Simulation summary

Crystal, Symmetry, Theory, Absorption of a small sphere in water (400 to 700 nm) [μm²/μm³], Absorption of a small sphere in water (700 to 1350 nm) [μm²/μm³]
tetragonal Sc2Mg2Cu2AuZn, P-4m2, r2SCAN, 28, 4.6
cubic PtZr6Br15, Im-3m, r2SCAN+rVV10, 9.2, 1.7
hexagonal La10Bi3Te3, P-62m, r2SCAN+rVV10, 19, 8.6
AgTa4Se6S2, C2/m, r2SCAN+rVV10, 6.3, 6.2
hexagonal CaIr2Zn3, P6/mmm, r2SCAN, 25, 3.2
La3Ag2Al7, R-3m, r2SCAN, 12, 3.8
monoclinic La4PtAl, P2_1/m, r2SCAN, 20, 4.3
Pd4AgP, C2/c, r2SCAN, 20, 6.5